DFT results

According to DFT-r2SCAN, La4FeZn3 (P4/mmm) has an electrons per atom (filled shells, La 5d) of 2.6, a band centre from the Fermi level (filled shells, La 5d) of -1.59 eV, an electrons per atom (filled shells, La 4f) of 0.2, a band centre from the Fermi level (filled shells, La 4f) of -0.97 eV, an electrons per atom (filled shells, Fe 3d) of 6.6 and a band centre from the Fermi level (filled shells, Fe 3d) of -2.68 eV.